Simulation summary

Compound & Space group & System & Theory & Remark & Result \\
\hline
CuAu-ordered GaAlAs2 & P-4m2 & interstitial Cr, an ordered alloy, in the growth that favours it most, with chemical potentials relative to the elements of -0.07 eV for Cr & r2SCAN with HSE06 band edges & a lower state may be missing; not checked against measurements & formation energy in the +2 charge state with the Fermi level at the valence band maximum 1.00 eV; formation energy in the +1 charge state with the Fermi level at the valence band maximum 0.97 eV; formation energy in the 0 charge state with the Fermi level at the valence band maximum 2.79 eV; formation energy with the Fermi level at midgap 1.90 eV \\
cubic Y2O3 & Ia-3 & interstitial Ag, in the growth that favours it most, with chemical potentials relative to the elements of 0 eV for Ag & r2SCAN with HSE06 band edges & a lower state may be missing; the guest may have taken a host atom's site; not checked against measurements & formation energy in the -1 charge state with the Fermi level at the valence band maximum 9.28 eV \\
HfZrO4 & P-1 & In on Zr's site, an ordered alloy, in the growth that favours it most, with chemical potentials relative to the elements of -2.98 eV for In and -9.04 eV for Zr & r2SCAN with HSE06 band edges + a polaron self-interaction correction & not checked against measurements & formation energy in the 0 charge state with the Fermi level at the valence band maximum 2.04 eV \\
cubic SrTiO3 & Pm-3m & interstitial Cu, in the growth that favours it most, with chemical potentials relative to the elements of 0 eV for Cu & r2SCAN with HSE06 band edges & a lower state may be missing; not checked against measurements & formation energy in the +3 charge state with the Fermi level at the valence band maximum -2.24 eV; formation energy in the +2 charge state with the Fermi level at the valence band maximum -1.00 eV; formation energy in the +1 charge state with the Fermi level at the valence band maximum 1.28 eV; formation energy with the Fermi level at midgap 2.33 eV \\
zinc-blende cadmium(II) sulfide & - & interstitial tungsten, optimal growth conditions for doping, W at 0 eV on a chemical-potential scale where the pure element is 0 & r2SCAN with HSE06 band edges & a lower state may be missing; an unsure finite-size correction; not checked against measurements & formation energy in the +5 charge state with the Fermi level at the valence band maximum 0.67 eV; formation energy in the +4 charge state with the Fermi level at the valence band maximum 0.18 eV; formation energy in the +3 charge state with the Fermi level at the valence band maximum 1.14 eV \\
rhombohedral yttrium oxide fluoride & - & interstitial ruthenium, μ$_{i}$ = μ$_{i}$(pure element) for every species & HSE06 & a lower state may be missing; an unsure finite-size correction; a hybrid suits this metal reservoir poorly; not checked against measurements & formation energy in the +5 charge state with the Fermi level at the valence band maximum -5.08 eV \\
monoclinic zirconium oxide & P2$_{1}$/c & ruthenium substituting for zirconium, μ$_{i}$ = μ$_{i}$(pure element) for every species & HSE06 & not converged with the cell's size; a hybrid suits this metal reservoir poorly; not checked against measurements & formation energy in the +3 charge state with the Fermi level at the valence band maximum 6.32 eV \\
rutile tin(IV) oxide & P4$_{2}$/mnm & erbium substituting for tin, under the most favourable growth conditions for the dopant, Δμ_Er = -8.26 eV and Δμ_Sn = -3.41 eV relative to the elemental phases & r2SCAN with HSE06 band edges & the guest's 4f shell is frozen; not checked against measurements & formation energy in the +1 charge state with the Fermi level at the valence band maximum 3.11 eV; formation energy in the -1 charge state with the Fermi level at the valence band maximum 3.65 eV; formation energy with the Fermi level at midgap 2.22 eV \\
1T-hafnium(IV) sulfide & - & scandium substituting for hafnium, under the most favourable growth conditions for the dopant, Δμ_Sc = -5.31 eV and Δμ_Hf = -5.1 eV relative to the elemental phases & r2SCAN+rVV10 with HSE06 band edges & not checked against measurements & formation energy in the +1 charge state with the Fermi level at the valence band maximum 1.71 eV; formation energy in the -1 charge state with the Fermi level at the valence band maximum 1.15 eV; formation energy with the Fermi level at midgap 0.22 eV \\
2H-WS2 & P63/mmc & Zn on W's site, in the growth that favours it most, with chemical potentials relative to the elements of -1.95 eV for Zn and -2.74 eV for W & r2SCAN+rVV10 with HSE06 band edges & the defect may not keep this charge in a larger cell; not checked against measurements & formation energy in the +2 charge state with the Fermi level at the valence band maximum 5.08 eV; formation energy in the +1 charge state with the Fermi level at the valence band maximum 4.59 eV \\
fluorite cerium(IV) oxide & - & interstitial arsenic, μ$_{i}$ = μ$_{i}$(pure element) for every species & HSE06 & a lower state may be missing; an unsure finite-size correction; not checked against measurements & formation energy in the +5 charge state with the Fermi level at the valence band maximum -7.15 eV \\
beta-gallia & - & interstitial argon, optimal growth conditions for doping, Ar at 0 eV on a chemical-potential scale where the pure element is 0 & r2SCAN with HSE06 band edges & a lower state may be missing; not checked against measurements & formation energy in the +1 charge state with the Fermi level at the valence band maximum 5.45 eV; formation energy in the 0 charge state with the Fermi level at the valence band maximum 6.66 eV; formation energy with the Fermi level at midgap 6.66 eV \\